Simulation summary

DFT (PBEsol) predicts that PbY2ZrO6 [R32] has a volume of 15 Å³ per atom.
DFT (PBEsol) predicts that Ta3CN2 [C2/m] (+0.5% uniaxial strain along [100]) has a volume of 11 Å³ per atom.